Calculations on TaVMoWO11 [No. 160] with PBE+D3(BJ) yield a mixing enthalpy with respect to R3m TaVMo2O11 and R3m TaVW2O11 of 0.226 meV atom⁻¹.